Q: What does DFT-r2SCAN give for the recoil ejection of TiO from the surface of initially bare TiN(100), then modified (N replaced by O: 1.4 per nm²) (kick along the outward normal to the group TiO as a whole with ligands that it shared with its neighbours, which has 4 Ti-N and 4 O-Ti bonds to the surface and whose Ti lies 0.20 Å below the highest atom, 0.71 nm² cell at 0 K)?
A: The mean Bader charge ⟨q_Ti⟩ of its bonding partners before the recoil is 1.76 e.